| Crystal | Symmetry | Case | Functional | Remark | Result | expt. |
|---|---|---|---|---|---|---|
| dimagnesium titanate | P$\bar{3}$m1, #164 | - | CAM-B3LYP | - | lowest optical phonon at the zone centre (negative if imaginary) 84.21 cm⁻¹ | - |
| As$_3$PSe$_6$ | Pm, #6 | - | PET-OMat-S+D3(BJ) (machine-learned potential) | - | lowest optical phonon at the zone centre (negative if imaginary) 55.17 cm⁻¹ | - |
| Pt2Ag2Zn | I4/mmm | - | hybrid DFT (HSE06) | - | lowest optical phonon at the zone centre (negative if imaginary) 66.08 cm⁻¹ | - |
| MoNi | Pmma, #51 | +2.25% shear, axes [001] and [100] | DFT (r2SCAN) | - | lowest optical phonon at the zone centre (negative if imaginary) 61.26 cm⁻¹ | - |
| In$_2$Au$_2$Ag | P$\bar{3}$m1, #164 | - | MACE-MPA-0 (machine-learned potential) | - | lowest optical phonon at the zone centre (negative if imaginary) 40.44 cm⁻¹ | - |
| VNbWC$_3$ | I4mm, #107 | - | DFT (PBEsol) | - | lowest optical phonon at the zone centre (negative if imaginary) 135.5 cm⁻¹ | - |
| Cu$_2$ZnSiO$_4$ | I$\bar{4}$, #82 | - | DFT (PBEsol) | - | lowest optical phonon at the zone centre (negative if imaginary) -104.5 cm⁻¹ | - |
| Sn$_2$TiO$_4$ | P$\bar{3}$m1, #164 | - | CAM-B3LYP | - | lowest optical phonon at the zone centre (negative if imaginary) -222.7 cm⁻¹ | - |
| yttrium dialuminide | P6/mmm, #191 | +2% isotropic strain within the (0001) plane | hybrid DFT (HSE06) | - | lowest optical phonon at the zone centre (negative if imaginary) 159.2 cm⁻¹ | - |
| NiAs-type SnCu | - | +1.2% isotropic strain within the (10$\bar{1}$0) plane | PET-OMAD-S (machine-learned potential) | - | lowest optical phonon at the zone centre (negative if imaginary) 112.9 cm⁻¹ | - |
| Li4CdN2 | R-3m | - | DFT-LDA | - | lowest optical phonon at the zone centre (negative if imaginary) 160.4 cm⁻¹ | - |
| TiIrCu | Cmcm | at 5 GPa | PET-OMAD-S (machine-learned potential) | - | lowest optical phonon at the zone centre (negative if imaginary) 37.66 cm⁻¹ | - |
| GaAl$_2$B$_2$Sb$_5$ | R3m, #160 | -1.5% axial strain in the [0001] direction | vdW-DF2 | - | lowest optical phonon at the zone centre (negative if imaginary) 36.30 cm⁻¹ | - |
| Rb$_2$Na$_2$MgZn$_3$As$_4$ | Fmm2, #42 | under 3 GPa pressure | DFT (PBEsol) | - | lowest optical phonon at the zone centre (negative if imaginary) 74.26 cm⁻¹ | - |
| ordered W$_{0.5}$Mo$_{0.5}$Se$_2$ | Cm, #8 | under 4 GPa pressure | r²SCAN+D3(BJ) | - | lowest optical phonon at the zone centre (negative if imaginary) 105.9 cm⁻¹ | - |
| Hf$_4$PdCu | P4/mmm, #123 | - | SevenNet-0 (machine-learned potential) | - | lowest optical phonon at the zone centre (negative if imaginary) 44.94 cm⁻¹ | - |
| Cs$_2$CdH$_4$ | I4/mmm, #139 | - | PET-MAD-S 1.6+D3(BJ) (machine-learned potential) | - | lowest optical phonon at the zone centre (negative if imaginary) 19.60 cm⁻¹ | - |
| Ta$_2$NbRu | P4/mmm, #123 | -2.25% isotropic strain within the (100) plane | DFT (PBEsol) | - | lowest optical phonon at the zone centre (negative if imaginary) 126.1 cm⁻¹ | - |
| FePd2Cu | P4/mmm | +1.5% uniaxial strain along [001] | hybrid DFT (HSE06) | doubtful: the cells may be in different spin or electronic states, so their differences needn't come from the stated change | lowest optical phonon at the zone centre (negative if imaginary) -134.2 cm⁻¹ | - |
| Ca$_3$SiO | Imma, #74 | ε$_{biax}$ = +2% in the (001) plane, all other strains zero | PET-MAD-S 1.6 (machine-learned potential) | - | lowest optical phonon at the zone centre (negative if imaginary) -34.80 cm⁻¹ | - |
| Sr$_2$HfPtO$_6$ | C2/m, #12 | +3% isotropic strain within the (001) plane | DFT (PBEsol) | - | lowest optical phonon at the zone centre (negative if imaginary) 24.68 cm⁻¹; mean electronic relative permittivity 5.701; long-wavelength refractive index (mean over directions) 2.388 | - |
| K$_2$TaNbO$_6$ | Imm2, #44 | +2% isotropic strain within the (010) plane | DFT (PBEsol) | - | lowest optical phonon at the zone centre (negative if imaginary) 135.2 cm⁻¹; mean electronic relative permittivity 5.114; long-wavelength refractive index (mean over directions) 2.261 | KTa0.5Nb0.5O3 (alloy): refractive index = 2.275 (film, at 488 nm) |
| Zr$_2$SnS$_2$Se$_4$ | P3m1, #156 | - | rVV10 | - | lowest optical phonon at the zone centre (negative if imaginary) 21.37 cm⁻¹ | - |
| Ta$_2$WIr | Fm$\bar{3}$m, #225 | - | hybrid DFT (HSE06) | - | lowest optical phonon at the zone centre (negative if imaginary) 141.2 cm⁻¹ | - |